Q: What does r2SCAN+rVV10 give for monoclinic Tl$_3$Mn$_2$HfTe$_6$ (C2/m)?
A: The Fermi-level DOS including spin-orbit effects is 0.30 per eV per atom.

Task: estimate the r²SCAN result for NdAuPb (P63/mmc).
Answer: bare conduction-electron plasma energy E$_p$ 2.72 eV, smallest eigenvalue of the unscreened plasma frequency tensor 1.81 eV, lowest plasmon energy ħω_pl 11.00 eV, −ε$_1$/ε$_2$ at 633 nm 0.15, percentage of solar radiation absorbed by an opaque slab 44 % and visible light transmission (VLT) through a 10 nm film 28 %